Calculated properties

- gaseous GeMeF, name: fluoro(methyl)germanium: binary-encounter-Bethe (BEB) theory on G0W0 levels//ωB97X-D3(BJ) (remark: not checked against measurements) total cross section for ionization by electron impact at 70 eV 7.65 Å², total cross section for ionization by electron impact at 100 eV 7.51 Å², total cross section for ionization by electron impact at 200 eV 6.06 Å², total cross section for ionization by electron impact at 500 eV 3.61 Å², total cross section for ionization by electron impact at 1000 eV 2.20 Å²
- gaseous CrOF, name: fluorooxochromium: binary-encounter-Bethe (BEB) theory on G0W0 levels//ωB97X-D3(BJ) (remark: not checked against measurements) total cross section for ionization by electron impact at 70 eV 6.10 Å², total cross section for ionization by electron impact at 100 eV 6.40 Å², total cross section for ionization by electron impact at 200 eV 5.78 Å², total cross section for ionization by electron impact at 500 eV 3.80 Å², total cross section for ionization by electron impact at 1000 eV 2.42 Å²
- gaseous GaH, name: gallium monohydride: binary-encounter-Bethe (BEB) theory on G0W0 levels//ωB97X-D3(BJ) (remark: not checked against measurements) total cross section for ionization by electron impact at 70 eV 4.35 Å², total cross section for ionization by electron impact at 100 eV 4.08 Å², total cross section for ionization by electron impact at 200 eV 3.23 Å², total cross section for ionization by electron impact at 500 eV 2.05 Å², total cross section for ionization by electron impact at 1000 eV 1.33 Å²
- gaseous BCl(OEt), name: chloro(ethoxo)boron: binary-encounter-Bethe (BEB) theory on G0W0 levels//ωB97X-D3(BJ) (remark: not checked against measurements) total cross section for ionization by electron impact at 70 eV 12.4 Å², total cross section for ionization by electron impact at 100 eV 12.1 Å², total cross section for ionization by electron impact at 200 eV 9.66 Å², total cross section for ionization by electron impact at 500 eV 5.68 Å², total cross section for ionization by electron impact at 1000 eV 3.45 Å²